Calculated properties

With r2SCAN meta-GGA, we obtain for HfN4Nb2Ta (P2/m, no. 10) (at 5 GPa) a longest center-to-vertex distance in the Hf coordination polyhedron of 2.188 Å and a volume change of -1.543 %.
With GGA-PBEsol, we obtain for Hf2ZrTiO8 (P2/m) (+1.5% uniaxial strain along [001]) a longest center-to-vertex distance in the Hf coordination polyhedron of 2.087 Å and an avg. transverse strain ε_T of -0.575 %.
Calculations on HfVNb2N4 (P2/m) (-0.8% biaxial strain in the (100) plane) with DFT-LDA yield a longest center-to-vertex distance in the Hf coordination polyhedron of 2.161 Å and a strain perpendicular to the (100) plane of 0.888 %.
With GGA-PBEsol, we obtain for ferroelectric orthorhombic hafnium oxide (-0.8% uniaxial strain along [010]) a longest center-to-vertex distance in the Hf coordination polyhedron of 2.212 Å and an avg. transverse strain ε_T of 0.232 %.
With PBE+D3(BJ), we obtain for HfPtSe4 (P2/m) (+1.5% biaxial strain in the (100) plane) a longest center-to-vertex distance in the Hf coordination polyhedron of 2.684 Å and a strain perpendicular to the (100) plane of -1.490 %.
With GGA-PBE, we obtain for HfSe2 (hafnium diselenide) (P21/c, no. 14) (-1% biaxial strain in the (100) plane) a longest center-to-vertex distance in the Hf coordination polyhedron of 2.798 Å and a strain perpendicular to the (100) plane of 0.652 %.
With GGA-PBE, we obtain for Hf2O16Si4SnZr (Immm, no. 71) (-2.4% biaxial strain in the (001) plane) a longest center-to-vertex distance in the Hf coordination polyhedron of 2.061 Å and a strain perpendicular to the (001) plane of 1.789 %.
Calculations on ordered Hf0.5Zr0.5Cl4 (P2, no. 3) (+0.75% biaxial strain in the (001) plane) with r²SCAN+D3(BJ) yield a longest center-to-vertex distance in the Hf coordination polyhedron of 2.636 Å and a strain perpendicular to the (001) plane of -0.291 %.
With r2SCAN meta-GGA, we obtain for HfO8Sn3 (C222, no. 21) (-1.5% biaxial strain in the (001) plane) a longest center-to-vertex distance in the Hf coordination polyhedron of 2.098 Å and a strain perpendicular to the (001) plane of 1.777 %.
With GGA-PBE, we obtain for Hf2MoSi2Ti (P21/m, no. 11) (-2.4% biaxial strain in the (010) plane) a longest center-to-vertex distance in the Hf coordination polyhedron of 3.121 Å and a strain perpendicular to the (010) plane of 2.845 %.
With DFT-LDA, we obtain for HfO6Zr2 (Immm, no. 71) (at 5 GPa) a longest center-to-vertex distance in the Hf coordination polyhedron of 2.153 Å and a volume change of -1.729 %.
With GGA-PBE, we obtain for Hf3MoN2 (Amm2, no. 38) (+1.2% uniaxial strain along [001]) a longest center-to-vertex distance in the Hf coordination polyhedron of 2.243 Å and an avg. transverse strain ε_T of -0.284 %.